DFT results

## LuNiGa4H [Cmcm], no spin
DFT (r2SCAN) results
density: 8.33 g cm⁻³
E_coh per atom: 3.58 eV atom⁻¹
density of states at the Fermi energy: 0.284 per eV per atom

## BiFSr₂ [P4/mmm]
r²SCAN+rVV10 results
density: 5.57 g cm⁻³
energy relative to competing phases: 97 meV per atom
E_coh per atom: 4.06 eV atom⁻¹

## Rh₂W [Cmcm]
DFT (r2SCAN) results
density: 15.11 g cm⁻³
energy relative to competing phases: 49 meV per atom
E_coh per atom: 6.50 eV atom⁻¹
density of states at the Fermi energy: 0.76 per eV per atom

## orthorhombic perovskite HfO₃Sr [Pnma]
r²SCAN+rVV10 results
density: 7.71 g cm⁻³
energy relative to competing phases: -51 meV per atom
E_coh per atom: 7.15 eV atom⁻¹
lab value: density = 7.6 g/cm³ (orthorhombic perovskite)

## AuBa₂Pd [Pmn2₁]
DFT (r2SCAN) results
density: 7.45 g cm⁻³
energy relative to competing phases: 12 meV per atom
E_coh per atom: 3.58 eV atom⁻¹
density of states at the Fermi energy: 0.62 per eV per atom

## CaCdN [P4/nmm], non-spin-polarized
r²SCAN+rVV10 results
density: 5.33 g cm⁻³
E_coh per atom: 3.35 eV atom⁻¹
density of states at the Fermi energy: 0.415 per eV per atom

## Ba3(BO3)As [P63/mmc]
r²SCAN+rVV10 results
density: 4.99 g cm⁻³
energy relative to competing phases: -43 meV per atom
E_coh per atom: 5.65 eV atom⁻¹

## La2Bi [I4/mmm]
DFT-PBE results
density: 7.82 g cm⁻³
energy relative to competing phases: -6 meV per atom
E_coh per atom: 4.42 eV atom⁻¹
density of states at the Fermi energy: 1.48 per eV per atom

## Ac₂O₄Zn [I4/mmm]
DFT (r2SCAN) results
density: 8.62 g cm⁻³
energy relative to competing phases: 77 meV per atom
E_coh per atom: 5.80 eV atom⁻¹

## BaGa₂Pd₂ [P2₁/c]
DFT (r2SCAN) results
density: 7.09 g cm⁻³
energy relative to competing phases: -5 meV per atom
E_coh per atom: 3.92 eV atom⁻¹
density of states at the Fermi energy: 0.41 per eV per atom

## Al₄CoDySi₂ [P4/mmm]
DFT (r2SCAN) results
density: 4.84 g cm⁻³
energy relative to competing phases: 39 meV per atom
density of states at the Fermi energy: 0.24 per eV per atom

## CsRu₂Sc₄Te [Cmcm]
DFT-PBE results
density: 4.51 g cm⁻³
energy relative to competing phases: -11 meV per atom
E_coh per atom: 4.82 eV atom⁻¹
density of states at the Fermi energy: 0.50 per eV per atom

## RbMgInF6 [F-43m]
DFT (r2SCAN) results
density: 4.12 g cm⁻³
energy relative to competing phases: 26 meV per atom
E_coh per atom: 4.32 eV atom⁻¹

## Ag₁₁Sb [Cmcm]
DFT (r2SCAN) results
density: 10.05 g cm⁻³
energy relative to competing phases: 23 meV per atom
E_coh per atom: 2.82 eV atom⁻¹
density of states at the Fermi energy: 0.32 per eV per atom

## FNZr [P2₁/c]
DFT (r2SCAN) results
density: 5.43 g cm⁻³
energy relative to competing phases: -100 meV per atom
E_coh per atom: 6.62 eV atom⁻¹

## M'-O₄TaY [P2/c]
DFT (r2SCAN) results
density: 7.53 g cm⁻³
energy relative to competing phases: -67 meV per atom
E_coh per atom: 7.47 eV atom⁻¹
lab value: O4TaY (M' monoclinic, P2/c): density = 7.55 g/cm³ (lightly doped phosphor)

## LiPbIO6 [P312]
r²SCAN+rVV10 results
density: 7.19 g cm⁻³
E_coh per atom: 3.50 eV atom⁻¹

## Al₂In₂O₇Zn [R3m]
DFT (r2SCAN) results
density: 5.77 g cm⁻³
energy relative to competing phases: 65 meV per atom
E_coh per atom: 5.17 eV atom⁻¹

## BiPdYb [F4̄3m]
r²SCAN+rVV10 results
density: 10.98 g cm⁻³
energy relative to competing phases: -84 meV per atom
E_coh per atom: 3.96 eV atom⁻¹
density of states at the Fermi energy: 2.14 per eV per atom

## Cs2SnO3 [Cmcm]
vdW-DF-cx results
density: 5.72 g cm⁻³
energy relative to competing phases: -56 meV per atom

## Ba₂PPt₂Si [P2₁]
DFT (r2SCAN) results
density: 8.30 g cm⁻³
energy relative to competing phases: -5 meV per atom
E_coh per atom: 5.08 eV atom⁻¹
density of states at the Fermi energy: 0.29 per eV per atom

## GdZnGa [P-6m2]
DFT (r2SCAN) results
density: 7.92 g cm⁻³
energy relative to competing phases: 25 meV per atom
E_coh per atom: 3.38 eV atom⁻¹
density of states at the Fermi energy: 0.42 per eV per atom

## Cl₆CuRb₂Rh [P3̄m1]
r²SCAN+rVV10 results
density: 3.79 g cm⁻³
energy relative to competing phases: 12 meV per atom
E_coh per atom: 3.40 eV atom⁻¹

## Ga₂Ni₂Si [P3̄m1]
DFT (r2SCAN) results
density: 7.27 g cm⁻³
energy relative to competing phases: 22 meV per atom
E_coh per atom: 4.33 eV atom⁻¹
density of states at the Fermi energy: 0.24 per eV per atom